compound & space group & case & method & remark & surface energy [J/m²] \\
\hline
Ba2Bi & I4/mmm & (110) surface & r²SCAN+rVV10 & - & 0.57 \\
Ti-Tl-Bi compound Ti6TlBi & Pm-3, #200 & (312) face & DFT (r2SCAN) & - & 1.63 \\
Sr-Ag-Al compound Sr2Ag3Al & Cm, #8 & (11-2) face & DFT (r2SCAN) & - & 0.67 \\
Sc4ZrO (scandium zirconium oxide) & C2/c, #15 & (111) face & DFT (r2SCAN) & - & 1.40 \\
beta-niobium subnitride & - & (21-31) face & DFT-PBEsol & - & 2.86 \\
Na-In-Ga compound NaIn2Ga & P4/mmm, #123 & (110) face & r²SCAN+rVV10 & - & 0.55 \\
Zr2Ni3P3 (zirconium nickel phosphide) & Pnma, #62 & (102) face, ISPIN = 1 & DFT (r2SCAN) & - & 1.65 \\
Sc-Fe-Al compound Sc6Fe2Al & Immm, #71 & (101) face & DFT (r2SCAN) & - & 1.51 \\
YRu2O6 & P-31m & (0001) surface & DFT (r2SCAN) & - & 1.24 \\
ScWC2 (scandium tungsten carbide) & I4_1/amd, #141 & (001) face & DFT (r2SCAN) & - & 1.31 \\
Nb-Ga compound Nb3Ga2 & P4/mbm, #127 & (110) face & DFT (r2SCAN) & - & 2.65 \\
BZT (barium zinc tantalum oxide) & - & (01-12) face & r²SCAN+rVV10 & - & 1.21 \\
Mn2GaGe (manganese gallium germanide) & P2_1, #4 & (101) face & DFT (r2SCAN) & - & 1.09 \\
La2OSe2 & P21/c & (11-1) surface & r²SCAN+rVV10 & - & 0.81 \\
InAl3P4 & P-43m & (210) surface & DFT (r2SCAN) & may be polar & 1.22 \\
Th5As4Se & Immm, #71 & (011) face & DFT (r2SCAN) & - & 1.08 \\
CaAsP2 & P-1, #2 & (010) face & DFT (r2SCAN) & - & 0.46 \\
AgCu2AsTe4 & I-4, #82 & (102) face & r²SCAN+rVV10 & - & 0.38 \\
NaCl-type protactinium mononitride & - & (311) face & r²SCAN+rVV10 & - & 2.50 \\
zirconium sulfocarbide MAX phase & - & (0001) face & DFT-PBEsol & - & 1.83 \\
GaAlO3 (gallium aluminum oxide) & Pna2_1, #33 & (112) face & DFT (r2SCAN) & - & 1.58 \\
Os-Sn compound Os3Sn7 & Im-3m, #229 & (321) face & DFT (r2SCAN) & - & 1.17 \\
RuBe4 & Cmcm & (112) surface & DFT (r2SCAN) & - & 2.36 \\
Ca5Si2N6 & C2/m & (11-1) surface & DFT (r2SCAN) & - & 1.23 \\